DFT results

compound & symmetry & system & functional & remark & result \\
\hline
Ti3WSi8 & C222 & neutral Si vacancy (next to 9 Si, 4 Ti and 1 W), 24-atom cell & LDA & - & density of states N(E) averaged over approximately E_F ± 0.4 eV 0.398 states/eV per atom \\
W & Pm-3n & substitutional Cr (Cr(W)) (12-fold site), substitution level 1/32 & r²SCAN & - & density of states N(E) averaged over approximately E_F ± 0.4 eV 0.397 states/eV per atom \\
Ba3LaTi4O12 & P4/mmm & Cs substituting for Ba (site 2 of 3), 1 in 6 & HSE & doubtful: the cells may differ in a second way, such as a distortion that only some of them made, so their differences needn't come from the stated change & density of states N(E) averaged over approximately E_F ± 0.4 eV 0.135 states/eV per atom \\
ordered HfS0.75Se0.75Te0.5 & P1 & - & rev-vdW-DF2 & - & density of states N(E) averaged over approximately E_F ± 0.4 eV 0.171 states/eV per atom \\
AlB2-type TaB2 & P6/mmm & Ag replacing Ta (Ag(Ta)), substitution level 1/24 & r2SCAN+SOC & - & density of states N(E) averaged over approximately E_F ± 0.4 eV 0.297 states/eV per atom \\
MgCo3O6 & C2/m & - & BEEF-vdW & - & density of states N(E) averaged over approximately E_F ± 0.4 eV 0.723 states/eV per atom; spin polarization ratio near the Fermi energy -38.90 %; highest spin moment of any atom 0.274 μ_B \\
NbW4CN4 & P3m1 & O replacing N (O(N)) (site 2 of 4), substitution level 1/16 & r²SCAN & - & density of states N(E) averaged over approximately E_F ± 0.4 eV 0.300 states/eV per atom \\
CoSi4 & P3121 & neutral Co vacancy (V(Co)), 30-atom supercell & r²SCAN & doubtful: the average over energy may be far from the value at the Fermi level itself, and can even change the other way & density of states N(E) averaged over approximately E_F ± 0.4 eV 0.266 states/eV per atom \\
Sc2CuGa2 & P4/mbm & neutral Ga vacancy (V(Ga)), 30-atom supercell & GGA-PBEsol & - & density of states N(E) averaged over approximately E_F ± 0.4 eV 0.675 states/eV per atom \\
La6Bi2AsTe3 & P-1 & neutral La vacancy (V(La)) (next to 1 As, 2 Bi and 3 Te), 36-atom supercell & GGA-PBEsol & - & density of states N(E) averaged over approximately E_F ± 0.4 eV 0.397 states/eV per atom \\
RhPt3Al4 & R3 & - & HSE & - & density of states N(E) averaged over approximately E_F ± 0.4 eV 0.362 states/eV per atom \\
La6Rh2CoPt & R3 & neutral interstitial H atom (H(i)), 30-atom supercell & GGA-PBEsol & - & density of states N(E) averaged over approximately E_F ± 0.4 eV 0.724 states/eV per atom \\
PdTe2 & Pnma & - & HSE & - & density of states N(E) averaged over approximately E_F ± 0.4 eV 0.360 states/eV per atom \\
Cu4GaP10 & R3m & - & r2SCAN+SOC & - & density of states N(E) averaged over approximately E_F ± 0.4 eV 0.329 states/eV per atom \\
ordered NbW0.5Mo0.5 & P4/mmm & - & GGA-PBEsol & - & density of states N(E) averaged over approximately E_F ± 0.4 eV 0.644 states/eV per atom \\
ordered NbWS0.5Te3.5 & P3m1 & Cl replacing S (Cl(S)), substitution level 1/4 & vdW-DF2 & - & density of states N(E) averaged over approximately E_F ± 0.4 eV 0.526 states/eV per atom \\